Calculated properties

| Compound | System | Functional | Remark | Result |
|---|---|---|---|---|
| an antiparallel bilayer of PtS2 sliding from AbC AcB to AbC BaC stacking | at -4% biaxial strain, sites lettered from the bottom, anions in capitals | rev-vdW-DF2 | not checked against measurements | lattice constant (fixed at the lone layer's with this strain) 3.405 Å; change in the electrostatic potential step (vacuum above minus below) -181.9 mV; switchable 2D polarization (half the magnitude of the change in the vertical dipole per area) 0.805 pC/m; 2D elastic constant C11 of one layer 91.7 N/m; 2D elastic constant C12 of one layer 32.5 N/m |
| a parallel bilayer of PtSe2 on ZrS2 sliding from AbC AbC to AbC BcA stacking | sites lettered from the bottom, anions in capitals, strained to a common lattice | optB86b-vdW | not checked against measurements | lattice constant 3.682 Å; change in the electrostatic potential step (vacuum above minus below) 56.4 mV; switchable 2D polarization (half the magnitude of the change in the vertical dipole per area) 0.250 pC/m |
| a 5-layer stack of BN in Ab Bc Ab Ba Ab stacking | sites lettered from the bottom, anions in capitals | optB86b-vdW | not checked against measurements | lattice constant (fixed at the lone layer's) 2.510 Å; interlayer binding energy (per interface) 25.46 meV/Å²; electrostatic potential step (vacuum above minus below) -3.9 mV; out-of-plane 2D polarization (positive upward) -0.035 pC/m |
| R-stacked bilayer MoS2 sliding from the AbA BcB to the AbA CaC configuration | under +4% biaxial strain, stacking listed bottom to top, anions in uppercase | rev-vdW-DF2 | not checked against measurements | lattice constant (fixed at the lone layer's with this strain) 3.290 Å; change in the electrostatic potential step (vacuum above minus below) 150.8 mV; switchable 2D polarization (half the magnitude of the change in the vertical dipole per area) 0.668 pC/m; 2D elastic constant C11 of one layer 102.9 N/m; 2D elastic constant C12 of one layer 25.0 N/m |
| antiparallel bilayer SnS2 sliding from AbC AcB to AbC BaC stacking | under +2% biaxial strain, stacking listed bottom to top, anions in uppercase | r2SCAN+rVV10 | not checked against measurements | lattice constant (fixed at the lone layer's with this strain) 3.728 Å; change in the electrostatic potential step (vacuum above minus below) -22.6 mV; switchable 2D polarization (half the magnitude of the change in the vertical dipole per area) 0.100 pC/m; interlayer binding energy 15.24 meV/Å²; sliding barrier 18.70 meV per unit cell; sliding barrier per area 1.554 meV/Å² |
| antiparallel bilayer of WSe2 sliding from AbA BaB to AbA CbC stacking | stacking listed bottom to top, anions in uppercase | optB86b-vdW | not checked against measurements | lattice constant (fixed at the lone layer's) 3.297 Å |
| a parallel bilayer of H-MoTe2 sliding from AbA BcB to AbA CaC stacking | at +2% biaxial strain, sites lettered from the bottom, anions in capitals | optB86b-vdW | not checked against measurements | lattice constant (fixed at the lone layer's with this strain) 3.589 Å; change in the electrostatic potential step (vacuum above minus below) 134.6 mV; switchable 2D polarization (half the magnitude of the change in the vertical dipole per area) 0.596 pC/m; 2D elastic constant C11 of one layer 76.5 N/m; 2D elastic constant C12 of one layer 18.0 N/m |
| 5-layer stack of WS2 in AbA BcB CaC AcA CbC stacking | stacking listed bottom to top, anions in uppercase | r2SCAN+rVV10 | - | lattice constant (fixed at the lone layer's) 3.173 Å |
| a bilayer of WSSe (S-W-Se from the bottom) sliding from AbA BaB to AbA CbC stacking | sites lettered from the bottom, anions in capitals | optB86b-vdW | not checked against measurements | lattice constant (fixed at the lone layer's) 3.232 Å; change in the electrostatic potential step (vacuum above minus below) -14.0 mV; switchable 2D polarization (half the magnitude of the change in the vertical dipole per area) 0.062 pC/m |
| stack of α-In2Se3-type In2S3 (fourfold side up), α-In2Se3-type In2S3 (fourfold side up) and α-In2Se3-type In2S3 (fourfold side down) (bottom to top) in AcBbA BaCcB CaAbC stacking | stacking listed bottom to top, anions in uppercase | optB86b-vdW | not checked against measurements | lattice constant (fixed at the lone layer's) 3.882 Å |
| an antiparallel bilayer of HfS2 on H-MoTe2 sliding from AbA BaC to AbA CbA stacking | sites lettered from the bottom, anions in capitals, strained to a common lattice | rev-vdW-DF2 | not checked against measurements | lattice constant 3.568 Å |
| antiparallel bilayer of WS2 on MoS2 sliding from AbA BaB to AbA CbC stacking | stacking listed bottom to top, anions in uppercase, layers strained to a common in-plane lattice constant | optB86b-vdW | not checked against measurements | lattice constant 3.165 Å; change in the electrostatic potential step (vacuum above minus below) -0.9 mV; switchable 2D polarization (half the magnitude of the change in the vertical dipole per area) 0.004 pC/m |
| a 4-layer stack of MoSe2 in AbA BaB AcA CaC stacking | sites lettered from the bottom, anions in capitals | r2SCAN+rVV10 | - | lattice constant (fixed at the lone layer's) 3.302 Å |
| 3-layer stack of GaS in AbbA CaaC AccA stacking | stacking listed bottom to top, anions in uppercase | optB86b-vdW | not checked against measurements | lattice constant (fixed at the lone layer's) 3.592 Å; interlayer binding energy (per interface) 19.17 meV/Å²; electrostatic potential step (vacuum above minus below) 15.7 mV; out-of-plane 2D polarization (positive upward) 0.139 pC/m |
| parallel bilayer of GaSe-type AlTe on InSe sliding from AbbA BccB to AbbA CaaC stacking | stacking listed bottom to top, anions in uppercase, layers strained to a common in-plane lattice constant | LDA | not checked against measurements | lattice constant 3.989 Å; change in the electrostatic potential step (vacuum above minus below) 46.1 mV; switchable 2D polarization (half the magnitude of the change in the vertical dipole per area) 0.204 pC/m; sliding barrier (out of AbbA BccB stacking) 21.13 meV per unit cell; sliding barrier per area (out of AbbA BccB stacking) 1.534 meV/Å²; sliding barrier (out of AbbA CaaC stacking) 19.08 meV per unit cell |
| an antiparallel bilayer of SnSe2 sliding from AbC AcB to AbC BaC stacking | under a vertical pressure of 4 GPa, sites lettered from the bottom, anions in capitals | optB86b-vdW | not checked against measurements | lattice constant (fixed at the lone layer's) 3.831 Å; change in the electrostatic potential step (vacuum above minus below) -109.6 mV; switchable 2D polarization (half the magnitude of the change in the vertical dipole per area) 0.485 pC/m; 2D elastic constant C11 of one layer 62.9 N/m; 2D elastic constant C12 of one layer 15.0 N/m |
| a bilayer of H-MoSTe (S-Mo-Te from the bottom) on WSe2 sliding from AbA BcB to AbA CaC stacking | sites lettered from the bottom, anions in capitals, strained to a common lattice | r2SCAN+rVV10 | not checked against measurements | lattice constant 3.325 Å; biaxial strain of the WSe2 layer 0.66 %; biaxial strain of the H-MoSTe (S-Mo-Te from the bottom) layer -0.74 %; magnitude of the electrostatic potential step across a lone H-MoSTe layer on this lattice 1.536 V; change in the electrostatic potential step (vacuum above minus below) 132.1 mV; switchable 2D polarization (half the magnitude of the change in the vertical dipole per area) 0.585 pC/m |
| α-In2Se3-like monolayer Ga2Se3 | biaxial strain ε = -2%, relaxation started from a polar configuration, tetrahedrally coordinated metal below and octahedrally coordinated metal above | r2SCAN+rVV10 | not checked against measurements | lattice constant 3.701 Å; thickness between its outer atomic planes 6.36 Å; height of the middle anion above the metals' mean 0.353 Å; out-of-plane 2D polarization (positive upward) -11.83 pC/m; electrostatic potential step (vacuum above minus below) -1.336 V; mean in-plane 2D stress (positive if tensile) -3.07 N/m |
| an antiparallel bilayer of HfS2 sliding from AbC AcB to AbC BaC stacking | at -4% biaxial strain, sites lettered from the bottom, anions in capitals | LDA | not checked against measurements | lattice constant (fixed at the lone layer's with this strain) 3.422 Å; change in the electrostatic potential step (vacuum above minus below) -244.7 mV; switchable 2D polarization (half the magnitude of the change in the vertical dipole per area) 1.083 pC/m; sliding barrier 10.08 meV per unit cell; sliding barrier per area 0.995 meV/Å²; peak interlayer shear stress 254 MPa |
| parallel bilayer of MgCl2 on H-MoTe2 sliding from AbA BcA to AbA CaB stacking | stacking listed bottom to top, anions in uppercase, layers strained to a common in-plane lattice constant | r2SCAN+rVV10 | not checked against measurements | lattice constant 3.562 Å; biaxial strain of the H-MoTe2 layer 0.72 %; biaxial strain of the MgCl2 layer -1.41 %; change in the electrostatic potential step (vacuum above minus below) -0.7 mV; switchable 2D polarization (half the magnitude of the change in the vertical dipole per area) 0.003 pC/m; interlayer binding energy (in AbA BcA stacking) 14.12 meV/Å² |
| bilayer of MoSSe (Se-Mo-S from the bottom) on MoSSe (S-Mo-Se from the bottom) sliding from AbA BcB to AbA CaC stacking | stacking listed bottom to top, anions in uppercase | rev-vdW-DF2 | not checked against measurements | lattice constant (fixed at the lone layer's) 3.228 Å; change in the electrostatic potential step (vacuum above minus below) 80.1 mV; switchable 2D polarization (half the magnitude of the change in the vertical dipole per area) 0.355 pC/m; 2D elastic constant C11 of one layer 126.2 N/m; 2D elastic constant C12 of one layer 28.2 N/m |
| a bilayer of MoSSe (S-Mo-Se from the bottom) on MoSe2 sliding from AbA BaB to AbA CbC stacking | sites lettered from the bottom, anions in capitals, strained to a common lattice | rev-vdW-DF2 | not checked against measurements | lattice constant 3.259 Å; change in the electrostatic potential step (vacuum above minus below) -21.4 mV; switchable 2D polarization (half the magnitude of the change in the vertical dipole per area) 0.095 pC/m |
| bilayer of WSSe (S-W-Se from the bottom) on MoSe2 sliding from AbA BaB to AbA CbC stacking | stacking listed bottom to top, anions in uppercase, layers strained to a common in-plane lattice constant | LDA | not checked against measurements | lattice constant 3.216 Å; change in the electrostatic potential step (vacuum above minus below) -18.1 mV; switchable 2D polarization (half the magnitude of the change in the vertical dipole per area) 0.080 pC/m; sliding barrier (out of AbA BaB stacking) 31.49 meV per unit cell; sliding barrier per area (out of AbA BaB stacking) 3.516 meV/Å²; sliding barrier (out of AbA CbC stacking) 4.27 meV per unit cell |
| 3-layer stack of MoSi2N4 in AbBcBbA CaAbAaC AcCbCcA stacking | stacking listed bottom to top, anions in uppercase | optB86b-vdW | not checked against measurements | lattice constant (fixed at the lone layer's) 2.903 Å; interlayer binding energy (per interface) 28.12 meV/Å²; electrostatic potential step (vacuum above minus below) -137.2 mV; out-of-plane 2D polarization (positive upward) -1.215 pC/m |
| AbA-BcB-CaC-stacked WSe2/MoSe2/WSe2 heterotrilayer (bottom layer first) | stacking listed bottom to top, anions in uppercase, layers strained to a common in-plane lattice constant | optB86b-vdW | not checked against measurements | lattice constant 3.295 Å; interlayer binding energy (per interface) 24.90 meV/Å²; electrostatic potential step (vacuum above minus below) -102.7 mV; out-of-plane 2D polarization (positive upward) -0.909 pC/m |
| bilayer of H-MoSTe (Te-Mo-S from the bottom) on MoSe2 sliding from AbA BaB to AbA CbC stacking | stacking listed bottom to top, anions in uppercase, layers strained to a common in-plane lattice constant | optB86b-vdW | not checked against measurements | lattice constant 3.314 Å; change in the electrostatic potential step (vacuum above minus below) 22.6 mV; switchable 2D polarization (half the magnitude of the change in the vertical dipole per area) 0.100 pC/m |
| 0°-aligned HfS2-on-ZrS2 heterobilayer shifting laterally from AbC AbC to AbC BcA registry | stacking listed bottom to top, anions in uppercase, layers strained to a common in-plane lattice constant | r2SCAN+rVV10 | not checked against measurements | lattice constant 3.651 Å; biaxial strain of the ZrS2 layer -0.70 %; biaxial strain of the HfS2 layer 0.66 %; change in the electrostatic potential step (vacuum above minus below) -13.8 mV; switchable 2D polarization (half the magnitude of the change in the vertical dipole per area) 0.061 pC/m; interlayer binding energy (in AbC AbC stacking) 17.13 meV/Å² |
| parallel bilayer of boron phosphide on WS2 sliding from AbA Bc to AbA Ca stacking | stacking listed bottom to top, anions in uppercase, layers strained to a common in-plane lattice constant | optB86b-vdW | not checked against measurements | lattice constant 3.190 Å |
| antiparallel bilayer of HfS2 on GaS sliding from AbbA BaC to AbbA CbA stacking | stacking listed bottom to top, anions in uppercase, layers strained to a common in-plane lattice constant | rev-vdW-DF2 | not checked against measurements | lattice constant 3.608 Å; change in the electrostatic potential step (vacuum above minus below) -17.0 mV; switchable 2D polarization (half the magnitude of the change in the vertical dipole per area) 0.075 pC/m |
| 2L α-In2Se3 (tetrahedral sides inward, AcBbA/BcCaB → AcBbA/CaAbC sliding) | vertical pressure P_z = 4 GPa, site labels in bottom-up order, uppercase anions | r2SCAN+rVV10 | not checked against measurements; a layer's own planes slip at some shifts, so it may keep its form only by symmetry | lattice constant (fixed at the lone layer's) 4.028 Å; change in the electrostatic potential step (vacuum above minus below) 10.7 mV; switchable 2D polarization (half the magnitude of the change in the vertical dipole per area) 0.047 pC/m |
| a parallel bilayer of InSe sliding from AbbA BccB to AbbA CaaC stacking | at -4% biaxial strain, sites lettered from the bottom, anions in capitals | LDA | not checked against measurements | lattice constant (fixed at the lone layer's with this strain) 3.793 Å; change in the electrostatic potential step (vacuum above minus below) 42.8 mV; switchable 2D polarization (half the magnitude of the change in the vertical dipole per area) 0.190 pC/m; sliding barrier 15.45 meV per unit cell; sliding barrier per area 1.240 meV/Å²; peak interlayer shear stress 288 MPa |
| an antiparallel bilayer of SnS2 on ZrS2 sliding from AbC AcB to AbC BaC stacking | sites lettered from the bottom, anions in capitals, strained to a common lattice | r2SCAN+rVV10 | not checked against measurements | lattice constant 3.666 Å; biaxial strain of the ZrS2 layer -0.30 %; biaxial strain of the SnS2 layer 0.29 %; change in the electrostatic potential step (vacuum above minus below) -57.7 mV; switchable 2D polarization (half the magnitude of the change in the vertical dipole per area) 0.256 pC/m; interlayer binding energy (in AbC AcB stacking) 16.29 meV/Å² |